Simulation summary

At the DFT (PBE) level, WTaS2Te2 (P-6m2) shows an electronic density of states near the Fermi level (within about 0.2 eV) of 0.596 states/eV per atom. According to PET-OMAD-S (machine-learned potential), Al2GaSb3 (Cc) has a volume per atom of 28.9 A^3/atom. At the DFT-LDA level, YGdO3 (P3m1) shows a ΔE_f of -3.91 eV atom⁻¹. At the PBE+D3 level, Na3As-type trilithium phosphide ((0001) plane strained biaxially by +3%, remaining dimensions unchanged) (remark: without LO-TO splitting) shows a top zone-centre optical mode of 503 cm^-1.